{"formula": "cinnabar (HgS)", "sg": "P3221", "xc": "PBEsol+D3(BJ)", "CBM effective mass [m_0]": 0.63, "measured": "HgS (zinc blende, F-43m): electron mass 0.05 m_e"}